one Ru atom on free-standing pristine monolayer 1H-WSe2, at 2% biaxial tension, at its deepest site by r2SCAN+rVV10 → absolute out-of-plane displacement from the sheet mid-plane 1.29 Å, net atomic charge of Ru from Bader analysis -0.06 e, Hirshfeld-partitioned spin magnetization on Ru 0.00 μB, total magnetic moment 0 μB, shortest Ru-W distance 2.19 Å, shortest Ru-Se distance 2.36 Å